| compound | system | functional | net magnetic moment μ [μB per atom] |
|---|---|---|---|
| PbTiPBr | freestanding sheet | DFT-PBEsol | 0.10 |